First-principles data

## CdTe, Os-for-Cd substitution, q = +2
DFT-r2SCAN results
remark: such values missed their lab check, which had only other elements
initial-state contribution to the Te 3d XPS binding-energy shift from the pristine crystal, averaged over 4 atoms 2.6 Å from the defect centre: 1.19 eV
initial-state contribution to the Cd 3d XPS binding-energy shift from the pristine crystal, averaged over 11 atoms 4.6 Å from the defect centre: 0.55 eV